DFT results

- Mg2PtRhCu4 [I4/mmm]: PBEsol N(E) within ~0.4 eV of EF 0.356 states/eV per atom, arithmetic mean of the Voigt and Reuss shear moduli 65.91 GPa, polycrystalline Young's modulus (Hill) 172.0 GPa, maximum phonon frequency at Γ (simulation cell) 335.8 cm-1, excess enthalpy over a mechanical mixture of P4/mmm MgRhCu2 and P4/mmm MgPtCu2 -0.745 meV atom⁻¹, νH 0.305
- W3NbSi8 [P4/mmm]: AM05 N(E) within ~0.4 eV of EF 0.195 states/eV per atom
- ScAu4 [C2/m]: optB88-vdW N(E) within ~0.4 eV of EF 0.272 states/eV per atom
- Ca2Pt3Cu [R-3m]: HSE06 N(E) within ~0.4 eV of EF 0.382 states/eV per atom
- TaGa2F8 [C2/m]: rVV10 N(E) within ~0.4 eV of EF 0.080 states/eV per atom
- ordered PbGe3.5Si1.5 [P3m1]: HSE06 N(E) within ~0.4 eV of EF 0.097 states/eV per atom
- ordered VSe1.5Te0.5 [P-6m2], lattice fixed to that of Mo2Se3Te: r2SCAN+D3(BJ) N(E) within ~0.4 eV of EF 0.347 states/eV per atom, spin polarization near EF -14.88 %, maximum local spin moment 1.123 μB
- Sc2SiSe [C2/m]: r²SCAN N(E) within ~0.4 eV of EF 0.234 states/eV per atom, maximum phonon frequency at Γ (simulation cell) 350.4 cm-1
- InGa2NPAs [P1]: HSE06 N(E) within ~0.4 eV of EF 0.026 states/eV per atom, excess enthalpy over a mechanical mixture of Cm Ga3NPAs and Cm In3NPAs 44.68 meV atom⁻¹
- Cr8Al3B [P422]: BLYP N(E) within ~0.4 eV of EF 0.957 states/eV per atom
- Co2NiCu3Sn6 [R-3], at 4 gigapascals: PBEsol N(E) within ~0.4 eV of EF 0.535 states/eV per atom
- NbAu4 [Fmmm]: SCAN N(E) within ~0.4 eV of EF 0.470 states/eV per atom
- V3ZrS5Te3 [P3m1]: r²SCAN N(E) within ~0.4 eV of EF 0.603 states/eV per atom, spin polarization near EF 69.75 %, maximum local spin moment 1.385 μB
- CoRu3Pd4Si4 [I-42m]: AM05 N(E) within ~0.4 eV of EF 0.950 states/eV per atom, spin polarization near EF -13.89 %, maximum local spin moment 0.713 μB
- Y6In3PN2 [C2/m]: vdW-DF2 N(E) within ~0.4 eV of EF 0.494 states/eV per atom
- PdCuZn2 [Pmmn]: r²SCAN N(E) within ~0.4 eV of EF 0.297 states/eV per atom
- Zr6Ta3Ir2Rh [Cmmm]: SG4 N(E) within ~0.4 eV of EF 0.894 states/eV per atom
- TiRh3 [R-3m]: vdW-DF-C09 N(E) within ~0.4 eV of EF 0.908 states/eV per atom
- Ga6N2P2SbAs [P1]: PBEsol N(E) within ~0.4 eV of EF 0.075 states/eV per atom, arithmetic mean of the Voigt and Reuss shear moduli 51.14 GPa, polycrystalline Young's modulus (Hill) 129.1 GPa, νH 0.262, empirically predicted hardness HV 7.723 GPa, speed of sound (longitudinal, polycrystalline) 5.444 km s⁻¹
- AgAu4Sn [F-43m]: WC N(E) within ~0.4 eV of EF 0.468 states/eV per atom
- Ti2Co [I4/mcm]: rVV10 N(E) within ~0.4 eV of EF 1.446 states/eV per atom
- ZrTiB4 [P6/mmm], 2 + 2 superlattice: r²SCAN N(E) within ~0.4 eV of EF 0.112 states/eV per atom
- La3SbAs2 [Immm]: r2SCAN+SOC N(E) within ~0.4 eV of EF 0.111 states/eV per atom
- Sc4Zn3AgSn4 [Imm2]: LDA N(E) within ~0.4 eV of EF 0.458 states/eV per atom
- WSn3S3Se5 [P3m1]: r2SCAN+rVV10 N(E) within ~0.4 eV of EF 0.199 states/eV per atom
- Ti2WC2 [Cm]: optB88-vdW N(E) within ~0.4 eV of EF 0.368 states/eV per atom
- Ti3TaNb2W3Al3 [Cmm2]: rev-vdW-DF2 N(E) within ~0.4 eV of EF 0.585 states/eV per atom
- TaWN2 [P31m]: HISS (remark: doubtful) N(E) within ~0.4 eV of EF 0.391 states/eV per atom
- La6Te4SO [C2/m]: PBEsol N(E) within ~0.4 eV of EF 0.592 states/eV per atom, arithmetic mean of the Voigt and Reuss shear moduli 32.62 GPa, polycrystalline Young's modulus (Hill) 84.83 GPa, maximum phonon frequency at Γ (simulation cell) 274.0 cm-1, excess enthalpy over a mechanical mixture of P-3m1 La3Te2S and P-3m1 La3Te2O 15.29 meV atom⁻¹, νH 0.300
- ordered Sn0.4Si0.6 [Imm2]: SOGGA11 N(E) within ~0.4 eV of EF 0.201 states/eV per atom
- CuO [Pnma]: r2SCAN+D3(BJ)+SOC N(E) within ~0.4 eV of EF 0.562 states/eV per atom
- Ca2RuZn3 [R-3m]: PBEsol N(E) within ~0.4 eV of EF 0.507 states/eV per atom